DFT results

Calculations on Cu$_3$Ir$_4$ (R3) (under 10 GPa) with PBEsol (remark: without LO-TO splitting) yield a top zone-centre optical mode of 243 cm-1. Calculations on SrPt$_2$GeAl (I-4m2) with HSE03 (remark: without LO-TO splitting) yield a top zone-centre optical mode of 274 cm-1.